Simulation summary

formula  space group  system  functional  remark  result  measured
rock-salt AgCl  Fm-3m  (001) surface, 16.8 Å film  r²SCAN  -  calculated smallest direct gap 2.670 eV  bulk AgCl (Fm-3m): smallest direct gap = 5.15 eV
orthorhombic FeSb2 (iron diantimonide)  #58  (010)-oriented surface, 16.1 Å film  r²SCAN  doubtful  work function 4.80 eV  -
tetragonal ZrTi4N5 (001)  #87  8.6 Å film  PBEsol  -  calculated band gap 0.00 eV  -
hexagonal TaWS4  #187  W(Ta)^×, 24-atom cell, from the pure elements  LDA  doubtful: it includes the strain energy of another functional's geometry  formation energy 0.65 eV  -
trigonal BaZnO2 (barium zinc oxide)  #152  (10-10)-oriented surface, 11.9 Å film  PBEsol  -  calculated band gap 1.91 eV  -
SiO2  -  (0001) film, about 7 Å thick, with Se for the outermost O  LDA  -  electron affinity 4.42 eV  -
rhombohedral CuScAsCl  #160  two-dimensional (2D) nanosheet, 1 layer  r²SCAN  -  magnetic moment 0.18 μB per atom  -
Mg4H2O5  P-3m1  -  PBE+D3(BJ)  -  volume 8.5 Å³ per atom  -
trigonal In2GaAlN4 (11-20)  #156  5.1 Å film  r²SCAN+D3(BJ)  doubtful: it includes the strain energy of another functional's geometry  surface energy 1.80 J/m²  -
trigonal CSi3  #156  -  PBEsol  -  density of states within about 0.2 eV of the Fermi level 0.250 states/eV per atom; mean Fermi velocity 5.731 10⁵ m/s  -
Ti3Si3N8  P-6  -  PBEsol  -  lattice constant a 8.022 Å; lattice constant c 3.031 Å  -
orthorhombic LiGeTaO5  #62  -  SevenNet-l3i5 (machine-learned potential)  -  shear modulus (Hill average) 48.66 GPa; Young's modulus (Hill average) 126.0 GPa; highest zone-centre vibration of the computed cell 919.2 cm⁻¹  -
Al2B3As2P3  Cm  -  HSE06@PBE  -  calculated band gap 0.97 eV  -
Hf2ZrS3Se3  -  Zr(Hf)^× (next to 2 S and 4 Se) in a sheet, 27-atom cell  PBE0@PBE  -  calculated widest gap near the Fermi level 2.379 eV; calculated gap between filled and empty levels 2.379 eV  -
GeAs (germanium monoarsenide)  -  Al(Ge) (site 3 of 3) in a sheet, 5.56% Al  PBEsol  -  work function 5.35 eV  -
MoSe2  -  sheet  HSE06  -  electron affinity 3.89 eV  -
orthorhombic TaNbAsP (100)  #44  8.4 Å film  PBE  -  work function 4.72 eV  -
hexagonal Au3Ag3Sn2  #187  Bi(Sn) (site 1 of 2), 16.7% Bi  LDA  doubtful  density of states within about 0.4 eV of the Fermi level 0.318 states/eV per atom  -
GeSi5N8  Pm  -  r²SCAN  -  lattice constant a 7.659 Å; lattice constant b 2.934 Å; lattice constant c 7.685 Å  -
cubic KRbHfCl6  #216  -  r²SCAN  -  formation energy -2.28 eV per atom  -
tetragonal RbNaHI  #99  -  PBE  -  volume 35.0 Å³ per atom  -
orthorhombic nickel monogermanide (100)  #62  8.1 Å film  PBE  -  mean distance to the nearest neighbour 2.377 Å; distance between the film's outermost nuclei 7.308 Å; shortest distance between two atoms 2.337 Å  -
rhombohedral ZnSnS2  #160  two-dimensional (2D) nanosheet, 1 layer  MACE-MPA-0 (machine-learned potential)  doubtful: it includes the strain energy of another functional's geometry  formation energy -0.44 eV per atom  -
tetragonal Ga2AlNAs2 (100)  #119  5.7 Å film  PET-OMat-S+D3(BJ) (machine-learned potential)  -  surface energy 0.94 J/m²  -